Calculated properties

Compound & System & Functional & Remark & TS energy shift, covered minus clean surface, gas-referenced [eV] \\
\hline
reaction Ru(tmm)(CO)3* → Ru(CO)3* + tmm* on Ru(0001) precovered with 7.5 NH per nm² & 1.59 nm² cell, tmm: trimethylenemethane & optB88-vdW//rev-vdW-DF2 & the same calculation in rev-vdW-DF2 missed its lab check on clean surfaces' barriers; the barrier may be too high, as the path starts above the reactants' lowest state; DFT didn't follow the whole path; the clean surface's value is doubtful; it binds differently on the clean surface & 1.85 \\
elementary step Mo(C$_6$H$_6$)(CO)* → Mo(CO)* + C$_6$H$_6$* on Mo(110) at an O precoverage of 8.0 nm⁻² & 1.12 nm² cell & r2SCAN+rVV10//rev-vdW-DF2 & the same calculation in rev-vdW-DF2 missed its lab check on clean surfaces' barriers; the barrier may be too high, as the path starts above the reactants' lowest state; the layer rearranges into a higher form than its reference, and a lower one may exist; only an estimate, as no saddle converged; it binds differently on the clean surface & 2.86 \\